G0W0@r²SCAN, with spin-orbit coupling where it matters, at 300 K predicts that BaIn4Te7 in Pmn21 has a G0W0 electron density-of-states effective mass of 0.66 mₑ.